compound	space group	system	functional	remark	result
As dangling bond (backed by two Ga) with added OH near the interface of Al2O3 on As-terminated GaAs(001)	-	0.7 Å into the GaAs from interface 1, the upper As-terminated (001) face of GaAs against Al2O3	HSE06 hybrid DFT	one site in one model; the passivant doesn't stay bonded at the defect; the defect moves or rebonds away from this site	total spin magnetization in charge state 0 0.00 μB
amorphous In-Zn oxide (In:Zn = 5:1)	-	O atom (bonded to 3 In and 1 Zn; 3.68 Å from the defect) at interstitial H (charge -1; as a hydroxyl; nearest metals In at 2.6 Å, In at 3.0 Å, In at 3.0 Å, In at 3.3 Å and In at 3.3 Å)	r2SCAN meta-GGA	not checked against measurements; a learned potential made the glass; the structure isn't a minimum in HSE06; it may ionize in a larger cell; metals trap two of the electrons, and in HSE06 such forms are almost never as stable as charge +1; includes a lasting rearrangement of the glass; without the cell's charged background, about 0.2 eV higher per unit of positive charge; with the core hole its sign may differ	initial-state O 1s core-level binding energy shift relative to the O average in the defect-free film 0.14 eV; O 1s binding energy shift in the initial-state approximation, relative to the same atom without the defect -0.06 eV
SiH₃Cl(ad) → SiH₃(ad) + Cl(ad) on Co/Si-terminated CoSi(100) precovered with CO at 3.4 × 10¹⁴ cm⁻²	-	1.17 nm² cell	rev-vdW-DF2	this method missed its lab check on clean surfaces' barriers; it may split as it lands; the barrier may be too high, as the path starts above the reactants' lowest state	forward barrier Ea,fwd, referenced to the adsorbed reactant 0.49 eV
HfZrO₄	Pc, monoclinic	pair made of W substituting for Hf and an interstitial H atom, net spin 1 μB at charge +2 and 2 μB at charge +1, in a metastable form at charge +2	r2SCAN meta-GGA	the pair isn't bound at some charges; such energies were too low in their lab check	vertical photoluminescence energy for electron capture at charge +2 1.27 eV; vertical photoionisation energy for electron release from charge state +1 2.89 eV
fluorinated bixbyite Y₂O₃(111) with a bridging fluorine density of 3.1 × 10¹⁴ cm⁻²	-	surface O atom (bonded to H and 3 Y; 0.7 Å below the adsorbate-free surface's top heavy atom) beside reacted hexafluoroacetylacetone (enol) (split into C5HF6O2 (on Y) and H (on O)), coverage 0.52 per nm²	PBEsol ΔSCF on r2SCAN+rVV10 geometries	its lab check passed, but had no case like this; other products may be lower	O 1s core ionization energy (relative to the vacuum level of the surface with no adsorbate, calibrated using one experimental peak) 536.55 eV; oxygen 1s core-electron binding energy shift (ΔCEBE) from the same level in the substrate 2.33 eV
Mo₂C	Pbcn, orthorhombic	migration of the vanadium interstitial, axes a < c < b	r2SCAN meta-GGA	-	Bader charge on V at the saddle point 0.77 e; transition-state vanadium magnetic moment 0 μB; saddle-point relaxation volume 14.4 Å^3; minimum V-Mo distance at the transition state 2.20 Å; minimum V-C distance at the transition state 2.21 Å
bare θ-TaN(0001), ending in Ta	-	surface Ta atom (bonded to 3 N, and to Cl of the adsorbate; level with the adsorbate-free surface's top heavy atom; one of 5 alike) beside reacted HfCl4 (split into Cl2Hf (on Ta) and 2 × Cl (on Ta)), coverage 1.12 per nm²	RPBE ΔSCF on r2SCAN+rVV10 geometries	its lab check passed, but had no case like this; the surface is metastable, as it has a lower form; other products may be lower	tantalum 4f7/2 core-electron binding energy shift (ΔCEBE) from the same level in the substrate -0.65 eV
amorphous GaZnO_x (Ga/Zn = 1/5)	-	Zn atom (with a share of the trapped electrons; neighbours O at 1.94, 2.10 and 2.14 Å; nearest metal Zn at 2.42 Å; 1.59 Å from the defect) at an O vacancy (charge 0; the missing O was bonded to 1 Ga and 2 Zn; nearest metals Zn at 1.6 Å, Zn at 1.6 Å, Ga at 2.4 Å, Zn at 2.7 Å and Zn at 2.8 Å)	HSE06 on r2SCAN geometries	such values missed their lab check; a learned potential made the glass; the sign means little, as η is near 1	⁶⁷Zn NMR quadrupolar coupling parameter C_Q -23.4 MHz; electric-field-gradient (EFG) asymmetry η 0.97